Calculated properties

a-InGaZnO4 (cooling rate 270 K/ps), In atom (neighbours O at 2.12, 2.25, 2.26, 2.28 and 2.30 Å; H at 1.90 Å; nearest metal Ga at 2.99 Å; 1.9 Å from the defect) at interstitial H (charge -1; as H on metal; nearest metals In at 1.9 Å, In at 1.9 Å, Zn at 2.9 Å, Ga at 3.1 Å and Zn at 3.7 Å)
functional: LAK on r2SCAN geometries
remark: such values missed their lab check, which had only other elements; a learned potential made the glass; usually not the lowest form at this charge
¹¹⁵In C_Q: -239 MHz
asymmetry parameter of the nuclear quadrupole interaction: 0.64